r2SCAN meta-GGA run on La2P3N7 (C2/c, #15) finished: elastic constant (C44) = 70.2 GPa, elastic constant (C55) = 107 GPa, elastic constant (C66) = 56.0 GPa, elastic constant (C15) = 0.6 GPa, elastic constant (C25) = 12.1 GPa, elastic constant (C35) = -22.6 GPa